Formula, Case, Functional, Remark, Result
gas-phase ion-pair formation e⁻ + AlMeBr2 → AlBr2⁻ + CH3⁺ + e⁻, -, PBE0-D3(BJ)//ωB97X-D3(BJ), not checked against measurements, thermochemical threshold energy at 0 K 10.97 eV
the gas-phase ion-pair formation e⁻ + RuOBr → RuBr⁺ + O⁻ + e⁻, -, ωB97M-V//ωB97X-D3(BJ), not checked against measurements; a ground state's spin is unsure, thermochemical threshold energy at 0 K 11.08 eV
interstitial B at the coincidence interface of NiAl(110) with bcc Ta(110), "area per solute 0.70 nm², surface cell ratio 2:3, relative rotation 0°, residual Ta strain 0.1% / 0.1%", DFT-r2SCAN, "not checked against measurements; an idealized interface, with no sites tried inside the Ta; the conductor would break within itself first", free-surface segregation energy from an interstitial site in bulk NiAl (negative if bound) (solute on the NiAl fracture surface) -2.31 eV
"amorphous Si2N2O with 1.7 NH2, 3.4 OH and 3.4 NH per nm²", "reaction NH2* + aniline → NHPh* + NH3, 1.18 nm² cell, gas at 10 Pa", transition-state theory on HSE06-D3(BJ)//r²SCAN+rVV10, r2SCAN+rVV10 missed its lab check on sticking probabilities; a lower path may exist; its edge-sharing tetrahedra may be unusually reactive; one patch of a glass that a learned potential made; the slab has a lower form, "log10 of the net rate per site in s⁻¹, ignoring competing reactions (150 °C) -10.5; log10 of the net rate per site in s⁻¹, ignoring competing reactions (250 °C) -8.8; log10 of the net rate per site in s⁻¹, ignoring competing reactions (350 °C) -7.7; log10 of the net rate per site in s⁻¹, ignoring competing reactions (450 °C) -6.8"